* Pd6PbTe (Fm-3m): r²SCAN average volume per atom 17 A^3/atom
* Mn3ScN4 (Pm-3m), neutral N vacancy: r²SCAN total magnetic moment change ΔM upon vacancy formation 0.30 Bohr magnetons
* Pr4O5Te (P-3m1, no. 164): r²SCAN theoretical density 6.84 g/cm3, energy above the convex hull of competing phases 64 meV/atom
* Na3WO5 (P21/c, no. 14): r2SCAN+U bulk modulus K 42 GPa